{"compound": "Al2LaY", "space_group": "Fm-3m, no. 225", "system": "Ni dopant on an Al site (NiAl), site fraction 1/16", "method": "BEEF-vdW", "remark": "doubtful", "substitution energy [eV]": 0.6}
{"compound": "LaPtAuAl5", "space_group": "Imm2", "system": "Sr substituting for La, 1 in 4", "method": "MACE-MPA-0 (machine-learned potential)", "substitution energy [eV]": 0.7}
{"compound": "MoAl5", "space_group": "P6322", "system": "Ge substituting for Al (site 2 of 3), 1 in 30", "method": "r²SCAN", "substitution energy [eV]": 0.7}
{"compound": "chalcopyrite AgGaS2", "space_group": "I-42d, no. 122", "system": "Ru dopant on a Ga site (RuGa), site fraction 1/10", "method": "r²SCAN", "substitution energy [eV]": 2.9}
{"compound": "Mn2CoGa", "space_group": "F-43m", "system": "Pt substituting for Co, 1 in 8", "method": "PET-OMat-S (machine-learned potential)", "substitution energy [eV]": -0.5}
{"compound": "Al9BaNi2", "space_group": "P6/mmm, no. 191", "system": "Zn dopant on an Al site (ZnAl) (2-fold site), site fraction 1/18", "method": "PBEsol", "substitution energy [eV]": 0.0}
{"compound": "BBr2O3RbZn2", "space_group": "R32, no. 155", "system": "S dopant on a Br site (SBr), site fraction 1/8", "method": "r2SCAN+D4", "substitution energy [eV]": 2.9}
{"compound": "HfPd4Pt3", "space_group": "C2/m, no. 12", "system": "Mn dopant on a Hf site (MnHf), site fraction 1/4", "method": "HSE06", "substitution energy [eV]": 2.7}